Calculations on C11H9ClN2O2 [P-1, no. 2] with r2SCAN+rVV10 yield an effective mass of holes in a direction inclined at 17° to [1−1−1] of 3.3 m_0, an effective mass of holes in a direction inclined at 36° to [111] of 7.9 m_0 and an effective mass of holes in a direction inclined at 19° to [01−1] of 10 m_0. With r2SCAN, we obtain for Hf1 Li2 O6 Te1 [R3, no. 146] an incompressibility of 139 GPa. Calculations on Cl6 Cs2 Cu1 La1 [Fm-3m, no. 225] with r2SCAN+rVV10 yield an electron DOS mass mde of 32 m_0, a Nc at 300 K of 4.6e+21 cm⁻³, an energy offset of the second conduction band from the first of 0.05 eV, a hole effective mass of 2.7 m_0, a density of states effective mass of holes of 15 m_0 and a valence band effective density of states Nv at 300 K of 1.4e+21 cm⁻³. With r2SCAN, we obtain for O14 Tl3 V5 [P31m, no. 157] an electron DOS mass mde of 6.8 m_0, a Nc at 300 K of 4.4e+20 cm⁻³, an energy offset of the second conduction band from the first of 0.00 eV, a hole effective mass of 2.4 m_0, a density of states effective mass of holes of 6.5 m_0 and a valence band effective density of states Nv at 300 K of 4.2e+20 cm⁻³. With r2SCAN, we obtain for Eu3 In1 O6 [Cmc21, no. 36] an average QTAIM atomic volume of Eu of 15.1 Å³, an average QTAIM atomic volume of In of 15.0 Å³ and an average QTAIM atomic volume of O of 14.3 Å³. Calculations on Mn2 O5 Sr2 [Pbam, no. 55] with r2SCAN+U yield a Pugh ratio (K/G) of 1.50, a longitudinal wave velocity of 6.55 km s⁻¹, a transverse speed of sound of 3.89 km s⁻¹, an average acoustic velocity of 4.31 km s⁻¹, a T_Debye of 552 K and an amorphous limit of the lattice thermal conductivity of 1.5 W/m-K. With r2SCAN+rVV10, we obtain for C14H16N2O3S [Pc, no. 7] an E_form of -0.20 eV atom⁻¹. With r2SCAN, we obtain for Rb3OsO5 [Cmcm] an average osmium spin moment with its induced spin polarisation included of 1 μB. With r2SCAN+rVV10, we obtain for CsTe4Se2 [P1] an average QTAIM atomic volume of Cs of 38.5 Å³, an average QTAIM atomic volume of Te of 38.5 Å³ and an average QTAIM atomic volume of Se of 34.9 Å³. Calculations on Al1 Ga1 K2 Te4 [I-4, no. 82] with r2SCAN+rVV10 yield an ab-plane hole mass of 0.80 m_0 and a hole effective mass along c of 0.34 m_0. With r2SCAN+rVV10, we obtain for C8H11BO4 [P-1] an effective mass of electrons of 3.60 m_0. With r2SCAN, we obtain for Au4 In1 [C2/m, no. 12] an unscreened intraband plasma energy of 8.31 eV, a minimum unscreened plasma energy over polarizations of 8.24 eV, a −Re(ε)/Im(ε) at a wavelength of 633 nm of 1.4, a solar absorptance of an opaque sample of 21 %, a T_lum (film thickness 10 nm) of 34 % and a spectral extent of optical hyperbolicity of 0.00 eV. Calculations on Co1 Ni1 Pt1 [I4mm, no. 107] with r2SCAN yield an unscreened intraband plasma energy of 6.68 eV, a minimum unscreened plasma energy over polarizations of 5.62 eV, a −Re(ε)/Im(ε) at a wavelength of 633 nm of 0.35, a solar absorptance of an opaque sample of 28 %, a T_lum (film thickness 10 nm) of 16 % and a spectral extent of optical hyperbolicity of 0.00 eV. With r2SCAN, we obtain for Sr2MgRuO6 [R-3] an average ruthenium spin moment with its induced spin polarisation included of 1.98 μB. With r2SCAN, we obtain for Hf1 Nb1 Rh1 Ti1 [P4mm, no. 99] a Vzz at the Hf nucleus of 2.37 ×10²¹ V/m², a quadrupole asymmetry parameter for hafnium of 0.00, a Hf NQCC (absolute value) of 193 MHz, a highest zero-field quadrupole resonance frequency of the Hf nuclei of 41.4 MHz, a Vzz at the Ti nucleus of 0.17 ×10²¹ V/m² and a quadrupole asymmetry parameter for titanium of 0.00. With r2SCAN, we obtain for Ga2 Mg4 Y1 [Cmmm, no. 65] a shortest Ga–Ga distance of 2.40 Å, a NN Mg–Ga separation of 2.74 Å and a NN Y–Ga separation of 3.26 Å. Calculations on Ti4PdZn [P4/mmm] with r2SCAN yield a calculated energy band gap of 0.00 eV. With r2SCAN+U, we obtain for Cd1 Mo1 O6 P1 [P21/c, no. 14] an electron DOS mass mde of 18 m_0, a Nc at 300 K of 1.9e+21 cm⁻³, a ΔE to next CB (same spin) of 0.08 eV, a hole effective mass of 29 m_0, a density of states effective mass of holes of 12 m_0 and a valence band effective density of states Nv at 300 K of 1e+21 cm⁻³. With r2SCAN, we obtain for B2 Ca3 N4 [Pnnm, no. 58] a modulus of rigidity (G) of 47.3 GPa, an E-modulus of 121 GPa, a Poisson ratio of 0.28, a crystallographic density Dx of 2.52 g cm⁻³, a bulk modulus (K) of 93.1 GPa and a universal elastic anisotropy index of 0.58. Measurements on B2 Ca3 N4 (β, cubic, Im-3m) find a density of 2.511 g/cm³ (calculated from X-ray cell). Calculations on Hf1 Nb5 [Cmmm, no. 65] with r2SCAN yield an elastic tensor component C11 of 198 GPa, an elastic tensor component C12 of 144 GPa, an elastic tensor component C13 of 120 GPa, an elastic tensor component C22 of 213 GPa, an elastic tensor component C23 of 121 GPa and an elastic tensor component C33 of 230 GPa. With r2SCAN, we obtain for K4Ti2(O2)2F8·H2O [C2/c, no. 15] a H NQCC (absolute value) of 0.265 MHz and a highest zero-field quadrupole resonance frequency of the H nuclei of 0.205 MHz. Calculations on Bi1 Cs1 Mg1 Te3 [P21/m, no. 11] with r2SCAN+rVV10 yield a Vzz at the Cs nucleus of -3.26 ×10²¹ V/m², a quadrupole asymmetry parameter for cesium of 0.73, a Cs NQCC (absolute value) of 0.270 MHz, a highest zero-field quadrupole resonance frequency of the Cs nuclei of 0.055 MHz, a Vzz at the Bi nucleus of -9.18 ×10²¹ V/m² and a quadrupole asymmetry parameter for bismuth of 0.01. Calculations on Ca5 Pd1 Zn4 [P4/mmm, no. 123] with r2SCAN yield an atomic volume of 23.7 Å^3/atom. With r2SCAN, we obtain for Co4Rh5 [I4/mmm] an average Bader charge of Co of 0.29 e and an average Bader charge of Rh of -0.23 e.